Calculated properties

GGA-PBE run on α-AlPO₄ finished: calculated band gap = 5.60 eV; vs experimental value: AlPO4 (phase not stated): optical gap = 8.1 eV
r²SCAN run on CoNiAl2 in Fm-3m finished: volume = 11.7 Å³/atom